Calculations on a (110) slab of Mg3Ir2Ag (slab thickness of about 11 Å, indexed in the ordered cell, Ag atoms nearest the surface replaced with Pd) with HSE06 yield a near-Fermi-level density of states (DOS, window half-width ≈ 0.2 eV) of 0.260 states/eV per atom.
With PBEsol, we obtain for the (11-20) surface of Ba2SrCa (R3m) (6.2 Å film) (remark: doubtful: the cells may differ in a second way, such as a distortion that only some of them made, so their differences needn't come from the stated change) a near-Fermi-level density of states (DOS, window half-width ≈ 0.2 eV) of 1.693 states/eV per atom.
Calculations on the (110) face of cubic IrPtSi (F-43m, cubic) (film thickness 9.9 Å) with r2SCAN+D3(BJ)-ATM yield a near-Fermi-level density of states (DOS, window half-width ≈ 0.2 eV) of 0.406 states/eV per atom.
Calculations on the (110) face of tetragonal ScV2 (I4/mmm, tetragonal) (film thickness 4.5 Å) with LDA yield a near-Fermi-level density of states (DOS, window half-width ≈ 0.2 eV) of 1.677 states/eV per atom.
Calculations on the (001) surface of La2Pd2Au3 (C2/m) (13.4 Å film) with SOGGA yield a near-Fermi-level density of states (DOS, window half-width ≈ 0.2 eV) of 0.553 states/eV per atom.
Calculations on the (100) face of tetragonal GdNi4As2 (P42/mnm, tetragonal) (film thickness 14.4 Å) with r²SCAN yield a near-Fermi-level density of states (DOS, window half-width ≈ 0.2 eV) of 0.796 states/eV per atom, a spin polarisation in the vicinity of the Fermi level of -12.13 % and a max. atomic spin moment ms of 7.129 Bohr magnetons.
Calculations on the (110) face of tetragonal ScTi4In5 (P4/mmm, tetragonal) (film thickness 8.5 Å) with r2SCAN+D3(BJ) yield a near-Fermi-level density of states (DOS, window half-width ≈ 0.2 eV) of 0.539 states/eV per atom.
Calculations on the (110) face of tetragonal RhSn4 (I41/acd, tetragonal) (film thickness 8.9 Å) with HSE06 yield a near-Fermi-level density of states (DOS, window half-width ≈ 0.2 eV) of 0.301 states/eV per atom.
With PBEsol, we obtain for a (110) slab of Ca4Al2N (thickness: approx. 8 Å, indexing: ordered cell) a near-Fermi-level density of states (DOS, window half-width ≈ 0.2 eV) of 0.465 states/eV per atom.
Calculations on a (0001) film of Mn3Co (about 8 Å thick, with Ir for the outermost Co) with HSE06 yield a near-Fermi-level density of states (DOS, window half-width ≈ 0.2 eV) of 0.643 states/eV per atom.
Calculations on a (100) slab of BaRuIrAs2 (thickness ≈ 8 Å, Rh substituted for the outermost Ru) with MGGAC yield a near-Fermi-level density of states (DOS, window half-width ≈ 0.2 eV) of 0.490 states/eV per atom.
With r2SCAN+rVV10, we obtain for the (10-10) face of rhombohedral LaRh2NiGa4 (R-3m, rhombohedral) (film thickness 3.6 Å) a near-Fermi-level density of states (DOS, window half-width ≈ 0.2 eV) of 0.412 states/eV per atom.
Calculations on the (10-10) face of hexagonal Mg2Ga (P63/mmc, hexagonal) (film thickness 10.8 Å) with r²SCAN (remark: doubtful) yield a near-Fermi-level density of states (DOS, window half-width ≈ 0.2 eV) of 0.304 states/eV per atom.
Calculations on the (001) face of body-centered cubic Ta (film thickness 14.8 Å) with PBEsol yield a near-Fermi-level density of states (DOS, window half-width ≈ 0.2 eV) of 0.977 states/eV per atom.
Calculations on the (11-20) surface of SrSn2Ge2 (P-3m1) (9.6 Å film) with HSE12s+SOC yield a near-Fermi-level density of states (DOS, window half-width ≈ 0.2 eV) of 0.485 states/eV per atom.
Calculations on the (100) face of tetragonal Ti3Ag (P4/nmm, tetragonal) (film thickness 4.3 Å) with HSE06 (remark: doubtful: the cell's symmetry or starting geometry may have kept it from a lower structure) yield a near-Fermi-level density of states (DOS, window half-width ≈ 0.2 eV) of 0.673 states/eV per atom.